Computed values

With r2SCAN meta-GGA, we obtain for BaCuAgSn2 [I-4m2] an average Bader charge of Ba of 1.27 e, an average Bader charge of Cu of -0.23 e, an average Bader charge of Ag of -0.44 e and an average Bader charge of Sn of -0.30 e.
Calculations on LiRhTiO4 [No. 74] with r2SCAN meta-GGA yield a theoretical band gap of 1.38 eV.
With HSE06 hybrid DFT, we obtain for Hg2(H4TeO6)(H6TeO6)·2H2O [No. 2] a theoretical smallest direct gap of 4.33 eV, a theoretical electronic band gap Eg with SOC included of 4.28 eV and a theoretical smallest direct gap including spin–orbit coupling (SOC) of 4.34 eV.
With r2SCAN+rVV10 shifted to the HSE06 gap, we obtain for C4H8ClLiO2 [No. 19] a refractive index at 589 nm for light polarized along a of 1.59, an index of refraction for b-polarized light (589 nm) of 1.56 and a refractive index nc at 589 nm of 1.56.